Ni3Co (P6_3/mmc, #194) by HSE06 hybrid DFT -> theoretical band gap 0.00 eV
Fe6IrSi (R-3m, #166) by r2SCAN meta-GGA -> theoretical band gap 0.00 eV
Cs2ReF6 (P-3m1), -1.5% biaxial strain in the (0001) plane by HSE06 hybrid DFT -> theoretical band gap 4.23 eV
Ir2AgRu4 (Imm2), at 2 GPa by vdW-DF3-opt2 -> theoretical band gap 0.00 eV
PtZrSe3Te (Pm, #6), uniaxially strained by +1.5% along [001], zero transverse strain by rev-vdW-DF2 -> theoretical band gap 0.00 eV
WPdNi2Ge2 (P4mm, #99) by HISS -> theoretical band gap 0.00 eV
CsNaZnS2 (C2/c, #15), +3% axial strain in the [100] direction by r²SCAN0 -> theoretical band gap 4.53 eV
Bi3NbO7 (C2221) by HSE06 hybrid DFT -> theoretical band gap 3.07 eV
MgCd5S5Se (P3m1) by HSEsol -> theoretical band gap 1.74 eV
Nb5WC3N3 (P3m1, #156), (10-10) plane strained biaxially by -1.5% by r2SCAN meta-GGA -> theoretical band gap 0.00 eV
triclinic Mg2V2O7, uniaxially strained by +1% along [010], zero transverse strain by HSE06 hybrid DFT -> theoretical band gap 4.59 eV
Co3AgPd2Sb6 (R-3, #148) by PBEsol+DMFT -> theoretical band gap 0.00 eV